Calculated properties

H2O* dissociation to OH* and H* on the Ru(0001) surface at a Cp precoverage of 1.9 nm⁻², 1.59 nm² surface supercell
functional: harmonic transition-state theory on r2SCAN+rVV10//rev-vdW-DF2
remark: the same calculation in rev-vdW-DF2 missed its lab check on clean surfaces' barriers
log10 of the forward rate constant in s⁻¹ at 200 °C: 7.4
log10 of the forward rate constant in s⁻¹ at 300 °C: 8.3
log10 of the forward rate constant in s⁻¹ at 400 °C: 8.9
log₁₀(k_−1/s⁻¹), reverse step, per site with θ = 1 for each reacting adsorbate, T = 300 °C: 2.6

amorphous In-Ga-Zn oxide (In:Ga:Zn = 2:3:1), random atom, defect-free
functional: LAK ΔSCF on r2SCAN geometries
remark: not checked against measurements; a learned potential made the glass
mean O 1s core-level binding-energy shift over the 3 sites bonded to 1 In, 1 Ga and 1 Zn (relative to the O mean in the defect-free film): 0.09 eV
mean Zn 2p core-level binding-energy shift over 16 sites (relative to the Zn mean in the defect-free film): 0.11 eV
Zn 2p core-level binding energy shift relative to the Zn average in the defect-free film (minimum over 16 sites): -0.24 eV
Zn 2p chemical shift with respect to the average Zn 2p binding energy in the defect-free film, highest of 16 sites: 0.42 eV
site-to-site variation (1σ) in the Zn 2p core-level shift across 16 sites: 0.17 eV
avg. ΔBE(Zn 2p) (12 sites bonded to 4 O, vs. mean Zn BE of the defect-free film): 0.10 eV

thermal ALD of ZrAl3 on Al-terminated D023-ZrAl3(110) from Zr(N(CH3)2)4, then AlH3(N(CH3)3), doses: 10 Pa for 2 s then 100 Pa for 10 s, with 5 s purges
functional: a mean-field microkinetic model on rev-vdW-DF2 (worse than guessing on published processes)
remark: this model missed its lab check; growth from the precursor alone may be false; the model has no sink for the precursor's carbon, so any that stays limits growth; some by-products' volatility is assumed; saturation is unsure, as dense layers rebuild the surface; the cycles deposit an excess of the co-reactant's metal, with solid AlN favoured; the co-reactant alone keeps depositing its own metal; not yet steady
net GPC (Al, 200 °C): 190000 atoms/nm²
net GPC (Zr, 200 °C): 0.092 atoms/nm²

amorphous InGaZnO_x (In/Ga/Zn molar ratio 3/1/2), O atom (neighbours Zn at 2.04 Å (which has 5 O), In at 2.10 Å (5 O), In at 2.18 Å (5 O), In at 2.28 Å (5 O); 2.36 Å from the defect) at an O vacancy (charge +2; the missing O was bonded to 4 In; nearest metals In at 2.3 Å, In at 2.4 Å, In at 2.5 Å, In at 2.6 Å and Ga at 3.5 Å), 1 eV broadening, energies calibrated against the measured ZnO peak
functional: r2SCAN with a full core hole
remark: not checked against measurements; a learned potential made the glass
oxygen K-edge photoabsorption cross section at peak 1 of 4: 1.13 Mb
cross section at the 2nd of 4 maxima in the O K-edge NEXAFS: 0.68 Mb
O K-edge XANES peak cross-section (peak 3 of 4): 0.76 Mb
O K-edge absorption cross section at the 4th of 4 peaks: 0.47 Mb

pristine (10-10)-oriented slab of wurtzite-phase ZnO, In atom (in C2H6In; bonded to 2 C, and to 2 O of the surface) of the adsorbed product of the step InMe3 → InMe2* + Me*, adsorbed at a surface density of 0.75 × 10¹⁴ per cm²
functional: HSE06 ΔSCF on r2SCAN+rVV10 geometries
remark: not checked against measurements; the product may have lower forms
In 3d5/2 CLS w.r.t. In bound to 3 C in gaseous Me3In: -0.53 eV

Pca2_1 HfO2 (111) slab in vacuum (6 cation layers), P_s ∥ c, OH⁻-covered positive face and H⁺-covered negative face (1 each), 2 La on Hf and 1 V_O per 45 Å² cell, dopants in the surface cation layer under the H⁺
functional: PBEsol on r2SCAN+rVV10 geometries
remark: the same calculation in r2SCAN+rVV10 missed its lab check; includes a lasting rearrangement of the host
La segregation energy with respect to the middle of the slab (negative values favour segregation): -0.996 eV per La

AlAs [No. 216], relaxed [100] tensile loading at a fixed hydrostatic pressure of −2 GPa, stress and strain measured from equilibrium at that pressure
functional: r2SCAN
interatomic distance of the most elongated Al-As neighbor pair at 0% strain in tension: 2.480 angstrom
interatomic distance of the most elongated Al-As neighbor pair at 1% strain in tension: 2.484 angstrom
interatomic distance of the most elongated Al-As neighbor pair at 2.5% strain in tension: 2.489 angstrom
interatomic distance of the most elongated Al-As neighbor pair at 5% strain in tension: 2.500 angstrom
interatomic distance of the most elongated Al-As neighbor pair at 7.5% strain in tension: 2.513 angstrom
interatomic distance of the most elongated Al-As neighbor pair at 10% strain in tension: 2.527 angstrom

the reaction AlH3(N(CH3)3)* → AlH2(N(CH3)3)* + H* on Al-terminated RuAl(100) precovered with 2.5 (EtCp) per nm², 1.61 nm² cell
functional: RPBE//rev-vdW-DF2
remark: the layer rearranges into a higher form than its reference, and a lower one may exist; the search may have missed a lower arrangement of the layer; any barrier to entering the layer is left out
E_a,app (from the gas-phase reactant): 1.63 eV

reaction ZrCp2Cl2* → ZrCpCl2* + (Cp)* on Si-terminated ZrSi2(021) (axes c < a < b)
functional: RPBE//rev-vdW-DF2
remark: the barrier may be far too high, as the path may not begin at the reactant's lowest pose; the saddle is mainly another motion than the bond's breaking; the reactant is unbound in this method, so this means little
activation energy (E_a) relative to the adsorbed reactant state: 0.92 eV

amorphous In-Ga oxide (In:Ga = 1:1), In atom (bonded to 5 O at 2.03 to 2.29 Å), defect-free, quenched sample 5
functional: r2SCAN
remark: such values missed their lab check, which had only other elements; a learned potential made the glass
¹¹⁵In quadrupole coupling C_Q (eQV_zz/h): 208 MHz
asymmetry parameter η of the electric field gradient tensor: 0.40

ordered Hf0.5Zr0.5O2 [No. 7], Sc–C defect pair (Sc_Hf–C_O), polar orthorhombic phase, Hf and Zr in alternate (001) planes, charge +2, spin 1/2, on the O site with 1 Hf and 2 Zr at a mean 2.11 Å, about C1 symmetry, nucleus: O with 1 C at 1.41 Å, 2 Zr at 2.19 to 2.35 Å and 1 Hf at 2.25 Å, 1.41 Å from the atom with the most spin
functional: r2SCAN on HSE06 geometries
remark: in a test radical the isotropic part was over 25% off the all-electron value
a_iso(¹⁷O): -15.0 MHz
anisotropic ¹⁷O hyperfine coupling constant b (A∥ = a + 2b): -10.5 MHz

α-cristobalite SiO2(101) with 2.4 OSiMe3 and 2.4 OH per nm², band of the Si-O stretch of O bonded to Hf and Si (mixed with the Hf-O stretch of O bonded to Hf and Si; one mode per cell) at the reacting site after the step O-H* + HfCl4 → O-HfCl3* + HCl, 1.6 nm² cell
functional: PBEsol
remark: one of several forms of this termination; the product may have lower forms
mean internuclear distance r of the bonds taking part in the stretch: 1.639 angstrom

reaction C6H6* → cyclo[CCHCHCHCHCH]* + H* on Si-terminated Mo5Si3(110)
functional: optB88-vdW//rev-vdW-DF2
remark: the same calculation in rev-vdW-DF2 missed its lab check
activation energy (E_a) relative to the adsorbed reactant state: 0.61 eV
E_a,app (from the gas-phase reactant): 0.19 eV

beta-Si3N4, Tc replacing Si (Tc_Si), charge +2, spin 1/2, about Cs symmetry, nucleus: Si with 4 N at 1.70 to 1.81 Å, 3.09 Å from the atom with the most spin, mean of 2 alike
functional: HSE06
remark: the isotropic part lacks core polarization
²⁹Si Fermi contact term: -19.4 MHz
²⁹Si anisotropic hyperfine parameter b (with A∥ = a + 2b): -1.77 MHz

tetragonal (P42/nmc) Hf0.25Zr0.75O2 with Y on 6.25% of the cation sites and compensating vacancies on 1.56% of the O sites, stress-free, one quasi-random Zr23Hf7Y2O63 cell
functional: r2SCAN+rVV10
effective coordination number of Y: 7.7
mean bond length at Y sites: 2.313 angstrom
effective coordination number of Zr: 6.8
mean bond length at Zr sites: 2.159 angstrom
effective coordination number of Hf: 6.6
mean bond length at Hf sites: 2.140 angstrom

the gas-phase abstraction Al(C2H5)3 + Cl → Al(C2H4)(C2H5)2 + HCl
functional: collision theory for hard spheres 5 Å across
remark: not checked against measurements; no saddle was found, and the real rate may be far lower; the pair may be trapped as a complex
upper limit to log₁₀ k at 100 °C (high-pressure limit, k in cm³ molecule⁻¹ s⁻¹): -9.4
upper limit to log₁₀ k at 200 °C (high-pressure limit, k in cm³ molecule⁻¹ s⁻¹): -9.3
upper limit to log₁₀ k at 300 °C (high-pressure limit, k in cm³ molecule⁻¹ s⁻¹): -9.3
upper limit to log₁₀ k at 400 °C (high-pressure limit, k in cm³ molecule⁻¹ s⁻¹): -9.2

Si, Na–Au defect pair (Na_i–Au_Si), total spin moment of 1 μB in the +1 charge state and 0 μB in the 0 charge state
functional: HSE06
remark: the spin is unsure; from an extrapolated curve; such barriers missed their lab check, and real ones can be far lower
classical hole-capture energy barrier from the crossing of the configuration-coordinate curves, initial charge 0: 0.05 eV

amorphous InGaZnO_x (In/Ga/Zn molar ratio 4/1/1), O atom (bonded to 2 In and 1 Ga; 2.85 Å from the defect) at an O vacancy with one H 3.2 Å away (charge -1; as H on metal; the missing O was bonded to 2 In, 1 Ga and 1 Zn; the metals nearest to the vacant site are Ga at 1.5 Å, In at 1.9 Å, In at 2.1 Å, Ga at 3.7 Å and In at 3.8 Å)
functional: r2SCAN
remark: such values missed their lab check; a learned potential made the glass; it may ionize in a larger cell; metals trap two of the electrons, and in HSE06 such forms are almost never as stable as charge +1; includes a lasting rearrangement of the glass
oxygen-17 quadrupolar coupling C_Q: 3.77 MHz
asymmetry parameter η of the electric field gradient tensor: 0.75

fluorinated (001) surface of monoclinic HfO2 with a bridging F coverage of 7.6 nm⁻², C atom (bonded to O and 2 C; one of 2 alike) of intact adsorbed acetylacetone (enol), adsorbed at a surface density of 0.95 × 10¹⁴ per cm²
functional: r2SCAN ΔSCF on r2SCAN+rVV10 geometries
remark: not checked against measurements; one of several forms of this termination; the surface is metastable, as it has a lower form; less sure, as electrons probably drifted into a level that the hole pulls down
C 1s binding energy shift referenced to the C bonded to O and 2 C in gas-phase Hacac, C-O bond length 1.25 Å, C-C bond lengths 1.43 to 1.50 Å: 0.65 eV
final-state (screening) part of the C 1s shift (relative to C bonded to O and 2 C in gaseous Hacac, C-O 1.25 Å, C-C 1.43 to 1.50 Å): -1.16 eV

a bilayer of ZrSSe (Se-Zr-S from the bottom) on GaSe in AbbA BaC stacking, sites lettered from the bottom, anions in capitals, strained to a common lattice
functional: LDA
remark: not checked against measurements
d_int (distance between the layers' facing atomic planes): 3.074 angstrom
electrostatic potential difference (vacuum above minus vacuum below): 6.3 mV
interlayer shear mode frequency in the rigid-layer approximation: 12.0 cm^-1
interlayer breathing mode of rigid layers: 31.0 cm^-1

substitutional Hf on the Nb site in amorphous Ni60Nb40, average over sites
functional: r2SCAN
remark: not checked against measurements; a learned potential made the glass; only 2 sites gave a value; sites were chosen for an easy hop of the host's atom
E_b(solute–V_Nb), neighbouring pair, positive for attraction: 0.12 eV
activation barrier for a jump into an adjacent vacant Nb site: 0.47 eV

amorphous oxide of In and Zn in the atomic ratio 1:2, O atom (bonded to 1 In and 3 Zn; 3.75 Å from the defect) at interstitial H (charge -1; as a hydroxyl; nearest metals Zn at 2.5 Å, In at 2.8 Å, Zn at 2.9 Å, Zn at 3.1 Å and In at 3.1 Å)
functional: r2SCAN
remark: such values missed their lab check; a learned potential made the glass; it may ionize in a larger cell; metals trap two of the electrons, and in HSE06 such forms are almost never as stable as charge +1
oxygen-17 quadrupolar coupling C_Q: 1.92 MHz
asymmetry parameter η of the electric field gradient tensor: 0.88

C-type Y2O3, vacancy–Ge defect pair (V_Y–Ge_Y), charge -1, spin 1/2, on the Y site with 6 O at a mean 2.28 Å and the Y site with 6 O at a mean 2.28 Å, about C1 symmetry, nucleus: O with 1 Ge at 1.81 Å and 3 Y at 2.42 to 2.50 Å, 2.89 Å from the atom with the most spin
functional: HSE06
remark: this charge is never the stable one
¹⁷O A-tensor eigenvalue of smallest magnitude: 1.30 MHz
¹⁷O A-tensor eigenvalue of intermediate magnitude: 1.57 MHz
¹⁷O HFC principal value A_ii (greatest in magnitude): -9.24 MHz
core correction A_1c to the ¹⁷O Fermi-contact hyperfine coupling: 2.60 MHz

HfSiO4 [No. 141], Y–La defect pair (Y_Hf–La_Hf), ground-state structure at each charge state q
functional: HSE06
remark: not checked against measurements
(+1/0) CTL above the VBM: 0.25 eV
shift per unit pressure of the (+1/0) defect level measured from the valence band edge, E_T − E_V: -2 meV/GPa
pressure coefficient of the (+1/0) transition level relative to the conduction band, as depth below the CBM: 26 meV/GPa